Computed values

Calculations on KTl₂HoCl₆ (potassium thallium holmium chloride) (space group R3̄, no. 148) with r2SCAN+rVV10 yield an average Bader volume of K of 21.0 Å³, an average Bader volume of Tl of 35.1 Å³, an average Bader volume of Ho of 14.4 Å³ and an average Bader volume of Cl of 34.0 Å³.
Calculations on LaIrF₆ (lanthanum iridium fluoride) (space group Fm3̄m, no. 225) with r²SCAN yield a linear pressure coefficient of Eg of 39.2 meV/GPa, a computed band-gap deformation potential dE_g/d ln V of -3.32 eV, a computed logarithmic volume derivative of the minimum direct bandgap of -3.36 eV and a bulk modulus B of 84.7 GPa.
With r²SCAN, we obtain for Mg₄Pt₂Ga₃ intermetallic (space group C2/m, no. 12) a B0 of 82 GPa.
Calculations on K3Ca2PuO6 (space group C2/m) with r²SCAN yield an average volume per atom of 16 Å³ per atom.